DFT results

Q: What does r2SCAN+rVV10//rev-vdW-DF2 give for AlH3 adsorbed on Al-terminated Al3Ta(110) (remark: the same calculation in rev-vdW-DF2 missed its lab check on binding energies)?
A: The G$_{ads}$ (harmonic), 10 Pa, 200 °C is -1.18 eV, the G$_{ads}$ (harmonic), 10 Pa, 300 °C is -0.93 eV and the G$_{ads}$ (harmonic), 10 Pa, 400 °C is -0.68 eV.

Task: estimate the RPBE//rev-vdW-DF2 result for HCN adsorbed on the ScSi (010) face terminated by scandium and silicon (c axis shortest, b axis longest) (remark: the same calculation in rev-vdW-DF2 missed its lab check on binding energies).
Answer: G$_{ads}$ (harmonic), 10 Pa, 200 °C -0.10 eV, G$_{ads}$ (harmonic), 10 Pa, 300 °C 0.15 eV and G$_{ads}$ (harmonic), 10 Pa, 400 °C 0.39 eV

Task: estimate the RPBE//rev-vdW-DF2 result for the CH$_3$C(CH$_2$)CH$_3$/W(110) adsorption system (remark: the same calculation in rev-vdW-DF2 missed its lab check on binding energies).
Answer: G$_{ads}$ (harmonic), 10 Pa, 200 °C 0.77 eV, G$_{ads}$ (harmonic), 10 Pa, 300 °C 1.05 eV and G$_{ads}$ (harmonic), 10 Pa, 400 °C 1.32 eV

Q: What does RPBE//rev-vdW-DF2 give for MoCl3 adsorbed on Si-terminated hexagonal MoSi2(10-11) (remark: the same calculation in rev-vdW-DF2 missed its lab check on binding energies; the surface itself rearranges; some starts fell apart, so it may be short-lived)?
A: The G$_{ads}$ (harmonic), 10 Pa, 200 °C is -0.59 eV, the G$_{ads}$ (harmonic), 10 Pa, 300 °C is -0.29 eV and the G$_{ads}$ (harmonic), 10 Pa, 400 °C is 0.00 eV.

Q: What does r2SCAN+rVV10//rev-vdW-DF2 give for MoO2I2 adsorbed on Mo(110) (remark: the same calculation in rev-vdW-DF2 missed its lab check on binding energies)?
A: The G$_{ads}$ (harmonic), 10 Pa, 200 °C is -5.52 eV, the G$_{ads}$ (harmonic), 10 Pa, 300 °C is -5.22 eV and the G$_{ads}$ (harmonic), 10 Pa, 400 °C is -4.92 eV.

Task: estimate the optB88-vdW//rev-vdW-DF2 result for the BCl$_3$/Rh(211) adsorption system (remark: the same calculation in rev-vdW-DF2 missed its lab check on binding energies).
Answer: G$_{ads}$ (harmonic), 10 Pa, 200 °C -0.52 eV, G$_{ads}$ (harmonic), 10 Pa, 300 °C -0.27 eV and G$_{ads}$ (harmonic), 10 Pa, 400 °C -0.03 eV

Task: estimate the r2SCAN+rVV10//rev-vdW-DF2 result for adsorbed HCHO on Al/Sc-terminated Al$_3$Sc(111) (remark: the same calculation in rev-vdW-DF2 missed its lab check on binding energies).
Answer: G$_{ads}$ (harmonic), 10 Pa, 200 °C -1.11 eV, G$_{ads}$ (harmonic), 10 Pa, 300 °C -0.85 eV and G$_{ads}$ (harmonic), 10 Pa, 400 °C -0.59 eV

Task: estimate the optB88-vdW//rev-vdW-DF2 result for MoO$_2$Cl$_2$/Mo$_5$Si$_3$(110) (Si-terminated) (remark: the same calculation in rev-vdW-DF2 missed its lab check on binding energies).
Answer: G$_{ads}$ (harmonic), 10 Pa, 200 °C -1.05 eV, G$_{ads}$ (harmonic), 10 Pa, 300 °C -0.75 eV and G$_{ads}$ (harmonic), 10 Pa, 400 °C -0.45 eV

Q: What does rev-vdW-DF2 give for SiHF$_3$/CoSi$_2$(111) (Si-terminated) (remark: this method missed its lab check on binding energies)?
A: The G$_{ads}$ (harmonic), 10 Pa, 200 °C is 0.90 eV, the G$_{ads}$ (harmonic), 10 Pa, 300 °C is 1.11 eV and the G$_{ads}$ (harmonic), 10 Pa, 400 °C is 1.32 eV.

Q: What does optB88-vdW//rev-vdW-DF2 give for SiCl2 adsorbed on Ir(111) (remark: the same calculation in rev-vdW-DF2 missed its lab check on binding energies)?
A: The G$_{ads}$ (harmonic), 10 Pa, 200 °C is -2.10 eV, the G$_{ads}$ (harmonic), 10 Pa, 300 °C is -1.83 eV and the G$_{ads}$ (harmonic), 10 Pa, 400 °C is -1.57 eV.

Task: estimate the r2SCAN+rVV10//rev-vdW-DF2 result for CH4 adsorbed on Al/Co-terminated CoAl(110) (remark: the same calculation in rev-vdW-DF2 missed its lab check on binding energies; the slab's lower magnetic state isn't used).
Answer: G$_{ads}$ (harmonic), 10 Pa, 200 °C 0.67 eV, G$_{ads}$ (harmonic), 10 Pa, 300 °C 0.82 eV and G$_{ads}$ (harmonic), 10 Pa, 400 °C 0.97 eV

Q: What does r2SCAN+rVV10//rev-vdW-DF2 give for adsorbed CH$_2$CCHCCH on the Si-terminated (011) facet of PtSi (axes chosen so that b < a < c) (remark: the same calculation in rev-vdW-DF2 missed its lab check on binding energies)?
A: The G$_{ads}$ (harmonic), 10 Pa, 200 °C is -2.31 eV, the G$_{ads}$ (harmonic), 10 Pa, 300 °C is -2.01 eV and the G$_{ads}$ (harmonic), 10 Pa, 400 °C is -1.72 eV.

Task: estimate the optB88-vdW//rev-vdW-DF2 result for SiH$_2$F$_2$/TaSi$_2$(10$\bar{1}$2) (Si-terminated) (remark: the same calculation in rev-vdW-DF2 missed its lab check on binding energies).
Answer: G$_{ads}$ (harmonic), 10 Pa, 200 °C 0.59 eV, G$_{ads}$ (harmonic), 10 Pa, 300 °C 0.85 eV and G$_{ads}$ (harmonic), 10 Pa, 400 °C 1.11 eV

Task: estimate the optB88-vdW//rev-vdW-DF2 result for SiCl$_2$F$_2$ adsorbed on RhSi(011) (MnP type, b < a < c setting) with Si termination (remark: the same calculation in rev-vdW-DF2 missed its lab check on binding energies).
Answer: G$_{ads}$ (harmonic), 10 Pa, 200 °C 0.72 eV, G$_{ads}$ (harmonic), 10 Pa, 300 °C 0.95 eV and G$_{ads}$ (harmonic), 10 Pa, 400 °C 1.19 eV

Q: What does RPBE//rev-vdW-DF2 give for CH3CH(CH3)NCCHNC(CH3)CH3 adsorbed on Co/Si-terminated CoSi(100) (remark: the same calculation in rev-vdW-DF2 missed its lab check on binding energies)?
A: The G$_{ads}$ (harmonic), 10 Pa, 200 °C is 0.55 eV, the G$_{ads}$ (harmonic), 10 Pa, 300 °C is 0.91 eV and the G$_{ads}$ (harmonic), 10 Pa, 400 °C is 1.26 eV.

Task: estimate the optB88-vdW//rev-vdW-DF2 result for SiH$_3$CH$_2$CHCH$_2$/NiSi$_2$(111) (Si-terminated) (remark: the same calculation in rev-vdW-DF2 missed its lab check on binding energies).
Answer: G$_{ads}$ (harmonic), 10 Pa, 200 °C 0.29 eV, G$_{ads}$ (harmonic), 10 Pa, 300 °C 0.57 eV and G$_{ads}$ (harmonic), 10 Pa, 400 °C 0.85 eV

Q: What does RPBE//rev-vdW-DF2 give for the CH$_3$NH$_2$ adsorbate on (021)-oriented C49 TiSi$_2$ terminated by its Si plane (lattice constants a < c < b) (remark: the same calculation in rev-vdW-DF2 missed its lab check on binding energies)?
A: The G$_{ads}$ (harmonic), 10 Pa, 200 °C is 0.72 eV, the G$_{ads}$ (harmonic), 10 Pa, 300 °C is 0.95 eV and the G$_{ads}$ (harmonic), 10 Pa, 400 °C is 1.19 eV.

Task: estimate the rev-vdW-DF2 result for Ti(N(CH3)2)2Cl2 adsorbed on Al-terminated Al3Ti(110) (remark: this method missed its lab check on binding energies).
Answer: G$_{ads}$ (harmonic), 10 Pa, 200 °C -0.40 eV, G$_{ads}$ (harmonic), 10 Pa, 300 °C -0.05 eV and G$_{ads}$ (harmonic), 10 Pa, 400 °C 0.31 eV

Task: estimate the optB88-vdW//rev-vdW-DF2 result for CH$_3$CHO adsorbed on Ni-terminated δ-Ni$_2$Si(100) (axes b < a < c) (remark: the same calculation in rev-vdW-DF2 missed its lab check on binding energies).
Answer: G$_{ads}$ (harmonic), 10 Pa, 200 °C 0.25 eV, G$_{ads}$ (harmonic), 10 Pa, 300 °C 0.50 eV and G$_{ads}$ (harmonic), 10 Pa, 400 °C 0.74 eV

Q: What does optB88-vdW//rev-vdW-DF2 give for SiCl$_3$CH$_3$/NbSi$_2$(10$\bar{1}$2) (Si-terminated) (remark: the same calculation in rev-vdW-DF2 missed its lab check on binding energies)?
A: The G$_{ads}$ (harmonic), 10 Pa, 200 °C is 0.67 eV, the G$_{ads}$ (harmonic), 10 Pa, 300 °C is 0.91 eV and the G$_{ads}$ (harmonic), 10 Pa, 400 °C is 1.15 eV.

Task: estimate the rev-vdW-DF2 result for CH3CHNCH3 adsorbed on Si-terminated IrSi(011) (axes b < a < c) (remark: this method missed its lab check on binding energies).
Answer: G$_{ads}$ (harmonic), 10 Pa, 200 °C -0.37 eV, G$_{ads}$ (harmonic), 10 Pa, 300 °C -0.11 eV and G$_{ads}$ (harmonic), 10 Pa, 400 °C 0.15 eV

Task: estimate the RPBE//rev-vdW-DF2 result for AlBr3 adsorbed on Al-terminated γ-TiAl(110) (remark: the same calculation in rev-vdW-DF2 missed its lab check on binding energies).
Answer: G$_{ads}$ (harmonic), 10 Pa, 200 °C 0.05 eV, G$_{ads}$ (harmonic), 10 Pa, 300 °C 0.31 eV and G$_{ads}$ (harmonic), 10 Pa, 400 °C 0.56 eV

Task: estimate the rev-vdW-DF2 result for CH3C(CH2)CH3 adsorbed on Si-terminated Mo3Si(110) (remark: this method missed its lab check on binding energies).
Answer: G$_{ads}$ (harmonic), 10 Pa, 200 °C 0.61 eV, G$_{ads}$ (harmonic), 10 Pa, 300 °C 0.85 eV and G$_{ads}$ (harmonic), 10 Pa, 400 °C 1.08 eV

Q: What does r2SCAN+rVV10//rev-vdW-DF2 give for C2H6 adsorbed on Al/Ni-terminated NiAl(110) (remark: the same calculation in rev-vdW-DF2 missed its lab check on binding energies)?
A: The G$_{ads}$ (harmonic), 10 Pa, 200 °C is 0.73 eV, the G$_{ads}$ (harmonic), 10 Pa, 300 °C is 0.92 eV and the G$_{ads}$ (harmonic), 10 Pa, 400 °C is 1.09 eV.

Task: estimate the rev-vdW-DF2 result for CH4 adsorbed on Ni/Si-terminated NiSi(010) (axes b < a < c) (remark: this method missed its lab check on binding energies).
Answer: G$_{ads}$ (harmonic), 10 Pa, 200 °C 0.67 eV, G$_{ads}$ (harmonic), 10 Pa, 300 °C 0.82 eV and G$_{ads}$ (harmonic), 10 Pa, 400 °C 0.97 eV

Task: estimate the RPBE//rev-vdW-DF2 result for CO$_2$ on β-Mo$_2$N(001) with both Mo and N atoms in the terminating layer (remark: the same calculation in rev-vdW-DF2 missed its lab check on binding energies).
Answer: G$_{ads}$ (harmonic), 10 Pa, 200 °C 0.24 eV, G$_{ads}$ (harmonic), 10 Pa, 300 °C 0.49 eV and G$_{ads}$ (harmonic), 10 Pa, 400 °C 0.74 eV

Task: estimate the r2SCAN+rVV10//rev-vdW-DF2 result for the N$_2$O/Ni(111) adsorption system (remark: the same calculation in rev-vdW-DF2 missed its lab check on binding energies).
Answer: G$_{ads}$ (harmonic), 10 Pa, 200 °C 0.22 eV, G$_{ads}$ (harmonic), 10 Pa, 300 °C 0.47 eV and G$_{ads}$ (harmonic), 10 Pa, 400 °C 0.72 eV

Task: estimate the r2SCAN+rVV10//rev-vdW-DF2 result for the CH$_2$CCH$_2$/Ru(0001) adsorption system (remark: the same calculation in rev-vdW-DF2 missed its lab check on binding energies).
Answer: G$_{ads}$ (harmonic), 10 Pa, 200 °C -1.60 eV, G$_{ads}$ (harmonic), 10 Pa, 300 °C -1.33 eV and G$_{ads}$ (harmonic), 10 Pa, 400 °C -1.07 eV

Q: What does r2SCAN+rVV10//rev-vdW-DF2 give for the CO/Co(0001) adsorption system (remark: the same calculation in rev-vdW-DF2 missed its lab check on binding energies)?
A: The G$_{ads}$ (harmonic), 10 Pa, 200 °C is -0.56 eV, the G$_{ads}$ (harmonic), 10 Pa, 300 °C is -0.34 eV and the G$_{ads}$ (harmonic), 10 Pa, 400 °C is -0.11 eV.

Q: What does r2SCAN+rVV10//rev-vdW-DF2 give for SiH2I2 adsorbed on Si-terminated ZrSi2(021) (axes c < a < b) (remark: the same calculation in rev-vdW-DF2 missed its lab check on binding energies; some starts fell apart, so it may be short-lived)?
A: The G$_{ads}$ (harmonic), 10 Pa, 200 °C is 0.63 eV, the G$_{ads}$ (harmonic), 10 Pa, 300 °C is 0.89 eV and the G$_{ads}$ (harmonic), 10 Pa, 400 °C is 1.14 eV.

Q: What does optB88-vdW//rev-vdW-DF2 give for cyclo[CH$_2$CH$_2$CH$_2$CH$_2$CH$_2$CH$_2$] adsorbed on the mixed Ru/Si-terminated (110) surface of CsCl-type RuSi (remark: the same calculation in rev-vdW-DF2 missed its lab check on binding energies)?
A: The G$_{ads}$ (harmonic), 10 Pa, 200 °C is 0.47 eV, the G$_{ads}$ (harmonic), 10 Pa, 300 °C is 0.70 eV and the G$_{ads}$ (harmonic), 10 Pa, 400 °C is 0.93 eV.

Q: What does optB88-vdW//rev-vdW-DF2 give for adsorbed AlH$_3$(N(CH$_3$)$_3$) on Cu(111) (remark: the same calculation in rev-vdW-DF2 missed its lab check on binding energies)?
A: The G$_{ads}$ (harmonic), 10 Pa, 200 °C is -0.24 eV, the G$_{ads}$ (harmonic), 10 Pa, 300 °C is 0.02 eV and the G$_{ads}$ (harmonic), 10 Pa, 400 °C is 0.27 eV.